Calculated properties

FeSbTe in Pnma was studied in HSE06 (remark: not the ground state; doubtful: it relaxed to a cell whose proportions differ from the given one's by over 8%), where its maximum spin magnetic moment on a single atom equals 2.958 μB.
KNOF$_{2}$ in Pnma was studied in r²SCAN, where its E$_{f}$ equals -1.5 eV per atom.
PdPtGe in P6$_{3}$mc was studied in r²SCAN, where its unit-cell edge length a equals 4.090 Å, its cell length c equals 6.620 Å, its density equals 12.96 g/cc, its average nearest-neighbour interatomic distance equals 2.506 Å and its minimum atomic pair distance r$_{min}$ equals 2.485 Å.
A (11$\bar{2}$0) slab of SrPtAl$_{2}$ in R$\bar{3}$m (4.3 Å film) was studied in MGGAC, where its work function φ equals 2.5 eV.
Within r2SCAN+rVV10, Rh$_{2}$NiAl$_{4}$ in R$\bar{3}$m is found to have a DOS within ~0.4 eV of E$_{F}$ of 0.303 states/eV per atom.
The (001) surface of ScPd4Au5 in P-1 (18.2 Å film) was studied in WC, where its work function φ equals 4.9 eV.
Within WC, CsPdCl$_{3}$ in Ibam (remark: doubtful: it includes the strain energy of another functional's geometry) is found to have an E$_{f}$ of -1.2 eV per atom.
Ge-site Al (AlGe) (next to 2 Ge, 5 Hf and 4 Mo) in Hf$_{5}$Mo$_{5}$Ge$_{6}$ in P321 (1 in 12) was studied in SG4 (remark: doubtful: it includes the strain energy of another functional's geometry), where its ΔE$_{sub}$ equals 0.8 eV.